{"compound": "orthorhombic Hf4CN", "space_group": "#65", "method": "DFT-PBEsol", "V/N [Å^3/atom]": 16}
{"compound": "monoclinic NaLiLuSbS4", "space_group": "#10", "method": "hybrid DFT (HSE06)", "theoretical band gap E_g [eV]": 2.1}